DFT results

Compound & Space group & Case & Functional & Remark & Electron effective mass m* [m₀] \\
\hline
BiLi9Sb2 & No. 71 & +0.75% (001) biaxial strain & DFT (LDA) & doubtful & 0.37 \\